| formula | case | method | remark | result |
|---|---|---|---|---|
| fluorinated monoclinic HfO2(-111), with 18.3 F per nm² | surface F atom (bonded to 2 Hf; 2.6 Å below the adsorbate-free surface's top heavy atom; one of 3 alike) beside intact adsorbed Sn(NMe2)4, coverage 0.76 per nm² | r2SCAN on r2SCAN+rVV10 geometries | the surface is metastable, as it has a lower form; a bond of the surface opens | Q_Bader of F (ground state) -0.75 e; final-state Bader charge of F, including the core-hole charge -0.01 e; spread of the F 1s initial-state shifts across like atoms (highest minus lowest) 0.12 eV |
| clean (10-10)-oriented AlN surface | F atom (in BF2; bonded to B) of reacted BF3 (split into BF2 (on Al and N) and F (on Al)), adsorbate coverage of 1.08 per nm² | r2SCAN on r2SCAN+rVV10 geometries | other products may be lower | Q_Bader of F (ground state) -0.81 e; final-state Bader charge of F, including the core-hole charge 0.00 e; ΔN_Bader of the adsorbate (core-hole state minus ground state, overestimates charge transfer) 0.25 |
| β-Ga₂O₃ | F_O-Zn_Ga, charge 0, on the O site with 3 Ga at 1.84 to 1.94 Å and the Ga site with 4 O at 1.84 to 1.87 Å, atom: F with 2 Ga at 2.06 Å, 1 Zn at 2.09 Å and 1 O at 2.57 Å, part of the defect | r2SCAN | - | QTAIM atomic charge of F in the ground state -0.79 e |
| β-Si₃N₄(0001) with 6.0 F and 6.0 NH per nm² | surface F atom (bonded to Si, and to Al of the adsorbate; level with the adsorbate-free surface's top heavy atom) beside intact adsorbed AlMe2Cl, adsorbate coverage of 0.67 per nm² | r2SCAN on r2SCAN+rVV10 geometries | - | Q_Bader of F (ground state) -0.91 e; final-state Bader charge of F, including the core-hole charge -0.11 e |
| hydroxylated monoclinic ZrO2(-111), with 4.5 bridging OH per nm² | F atom (bonded to C; one of 3 alike) of intact adsorbed CF3COOH, coverage 0.75 per nm² | r2SCAN on r2SCAN+rVV10 geometries | at best metastable, as a reacted form is lower; a bond of the surface opens | Q_Bader of F (ground state) -0.66 e; final-state Bader charge of F, including the core-hole charge 0.07 e; ΔN_Bader of the adsorbate (core-hole state minus ground state, overestimates charge transfer) 0.14; spread of the F 1s initial-state shifts across like atoms (highest minus lowest) 0.11 eV |
| hydroxylated w-ZnO(0001) with a bridging OH coverage of 5.6 nm⁻² | F atom (in ClF2; bonded to Cl; accepting an H bond from O) of reacted ClF3 (split into ClF2 (on O and Zn) and F (on Zn)), adsorbate coverage of 0.92 per nm² | r2SCAN on r2SCAN+rVV10 geometries | the slab has an unscreened polarization field; other products may be lower | Q_Bader of F (ground state) -0.53 e |